First-principles data

B1 magnesium monoxide, Mg vacancy (VMg), charge -1, spin 1/2, about C4v symmetry, nucleus: Mg with 6 O at 2.01 to 2.22 Å, 2.22 Å from the atom with the most spin by HSE06 hybrid DFT (remark: HSE06, which gave the structure, may spread the hole too far) -> ²⁵Mg nuclear quadrupole coupling constant 5.81 MHz, η_Q 0.00, Voronoi spin population of the atom 0.008 electrons, s-projected spin magnetization within the atom's PAW sphere -0.002 electrons, atomic p spin population ρ_p (PAW sphere) 0.001 electrons, d-orbital spin population in the atom's PAW sphere 0.003 electrons